First-principles data

crystal; space group; case; method; remark; result
tetragonal Hf4ZrTiSi2O16; P-4m2; -; PET-OMat-S (machine-learned potential); without LO-TO splitting; ω_max(Γ) 983 cm-1
orthorhombic LiGaAsCl; I212121; under an applied pressure of 6 GPa; GGA-PBE; -; cell volume per atom 20 A^3/atom
monoclinic WReSnSe6; Cm; biaxially strained by +1% in the (001) plane; PBE+D3(BJ); -; "longest W bond length in the first coordination shell 2.631 Å; strain component in the direction normal to (001) -0.501 %"
Sc2Ge2O7; Fd-3m; +0.8% biaxial strain in the (111) plane; MACE-MPA-0 (machine-learned potential); -; "strain energy E_s 1.357 meV per atom; average in-plane stress (σ_xx + σ_yy)/2 (tensile > 0) 2.592 GPa"